DFT results

PBEsol (partly with r2SCAN force constants) + T-matrix and Boltzmann transport predicts that C on Be's site in wurtzite BeO (P63mc) (charge -4, C relaxed off the site, like an interstitial beside a vacancy, no free-carrier scattering, 1e20 defects/cm³, averaged over directions) (remark: the same calculation in r2SCAN missed its lab check on dopants that give free carriers; the defect's scattering is probably a little low) has a lattice thermal conductivity at 300 K (free paths limited by boundaries to 20 nm) of 31.1 W/(m K), a lattice thermal conductivity at 300 K (free paths limited by boundaries to 100 nm) of 51.2 W/(m K) and a lattice thermal conductivity at 300 K (free paths limited by boundaries to 1000 nm) of 71.2 W/(m K).
RPBE//rev-vdW-DF2 predicts that splitting of chemisorbed NbBr4 into adsorbed NbBr3 and a bromine adatom on Si-terminated NbSi2(10-12) (remark: this method puts whole depositions too far uphill; the surface itself rearranges) has a reaction energy (each species adsorbed separately) of -0.64 eV.
r2SCAN on HSE06 geometries predicts that Cl on C's site in C (Fd-3m) (charge -1, spin 1, about C2v symmetry, nucleus: C with 4 C at 1.53 to 1.55 Å, 2.33 Å from the atom with the most spin, mean of 4 alike) (remark: in a test radical the isotropic part was over 25% off the all-electron value) has an isotropic ¹³C hyperfine coupling a of 19.8 MHz and an axial ¹³C hyperfine coupling b (A∥ = a + 2b) of 1.48 MHz.
optB88-vdW//r2SCAN+rVV10 predicts that the reaction MoO2(acac)2 → C10H13MoO6* + H* (by C-H scission; MoO2(acac)2 = bis(acetylacetonato)dioxomolybdenum) on bare W(110) (1.48 nm² cell) (remark: r2SCAN+rVV10 missed its lab check on barriers; other bonds change too; the adsorbed molecule has a nearly broken bond) has an activation barrier (from the adsorbed state) of 0.06 eV.
ωB97M-V/SMD//B3LYP-D4 gives the fifth transition state in the aqueous cleavage of the Si-N bond of Si(NH2)F2-NHSiH3 (a cluster model of silicon nitride) by H3PO4 (3 further explicit waters, etchant at 1 mol/L, associative path; at this point: Si-N breaks) a Si-N Wiberg bond order (bond to the leaving group) of 0.06, an intrinsic atomic orbital charge on the central Si of 1.96 e and an intrinsic atomic orbital charge on the leaving N of -1.02 e.
HSE06 gives Si-site As in β-silicon nitride (in its lowest form at each charge) (remark: not checked against measurements) a transition level above valence band (+1/-1) of 3.13 eV, a pressure coefficient of the transition level's height above the valence band (+1/-1) of 8 meV/GPa and a pressure coefficient of the transition level's depth below the conduction band (+1/-1) of 6 meV/GPa.
rev-vdW-DF2 gives the reaction Ta((CH3)3CN)(N(CH3)2)(NH3)* → Ta((CH3)3CN)(HN(CH3)2)(NH2)* on N-terminated ε-TaN(10-11) a N-H distance in the transition state (breaking bond) of 1.33 Å, a N-H distance in the transition state (forming bond) of 1.29 Å, a magnitude of the transition state's imaginary frequency (rigid slab) of 1322 cm-1, a net Bader charge on the adsorbate in the transition state of 0.33 e and a zero-point correction to the forward barrier of -0.16 eV.
scalar-relativistic MP2 gives a pair of neutral H and Mg atoms in vacuum (lowest electronic state found, head-on collision, by centre-of-mass energy) (remark: not checked against measurements) a distance of closest approach (at 1 eV) of 1.205 Å, a distance of closest approach (at 3 eV) of 1.083 Å, a distance of closest approach (at 10 eV) of 0.862 Å, a distance of closest approach (at 30 eV) of 0.594 Å, a distance of closest approach (at 100 eV) of 0.3437 Å and a distance of closest approach (at 300 eV) of 0.2044 Å.
PBEsol ΔSCF on HSE06 geometries predicts that an Al atom (bonded to 3 N at 1.81 to 1.82 Å; 2.4 Å from the defect's centre; 5.9 Å into the Al0.25Ga0.75N from the interface at the Ga face (0001) of Al0.25Ga0.75N) at an N vacancy (charge +3; 6.1 Å into the Al0.25Ga0.75N from the interface at the N face (000-1) of Al0.25Ga0.75N) in a stack of Al2O3/Al0.25Ga0.75N(0001) (remark: atoms' shifts narrowly missed their lab check; one small model of the interface; the glass has partly ordered; the frozen core made Al's shifts 12% off in test molecules) has a core-level Al 2p binding-energy shift (relative to the same atom without the defect) of 1.71 eV, an initial-state part of the Al 2p shift (relative to the same atom without the defect) of 1.80 eV and a final-state (screening) part of the Al 2p shift (relative to the same atom without the defect) of -0.09 eV.
r2SCAN+rVV10 predicts that silicon-doped zinc blende GaN, 18.8% of cation sites, with vacancy compensation on 6.25% of cation sites (stress-free, one quasi-random Ga36Si9N48 cell) has a volume per cation site of 21.58 Å³.
r²SCAN predicts that Al solute at the Σ9(114)[1-10] STGB in bcc Mo (one solute atom per 0.84 nm²) (remark: only its sign was checked against measurements) has a Rice-Wang change in the work of separation per solute atom (negative if embrittling) (solute at its most stable site on either fracture surface) of -0.78 eV and a change in the work of separation per area (solute at its most stable site on either fracture surface) of -0.15 J/m².
ωB97M-V without VV10//ωB97X-D3(BJ) gives gaseous TiF(OH)2 (name: fluorodihydroxotitanium) a dipole moment of 2.96 D.